DFT results

anti-Ruddlesden-Popper Sr4P2O (space group No. 139), +4.5% isotropic strain within the (001) plane by revPBE+D3(BJ) => hole mass (harmonic mean over directions) 0.514 m_e
SnSiGeO6 (space group No. 1), (001) in-plane biaxial strain of -4.5%, no out-of-plane cell relaxation by DFT (PBE) (remark: doubtful) => hole mass (harmonic mean over directions) 4.866 m_e
SrTiO3 (space group P4mm), +0.8% biaxial strain in the (001) plane by DFT (r2SCAN) (remark: doubtful) => hole mass (harmonic mean over directions) 1.171 m_e
LaLiH2F2 (space group No. 160) by optB88-vdW (remark: doubtful) => hole mass (harmonic mean over directions) 0.466 m_e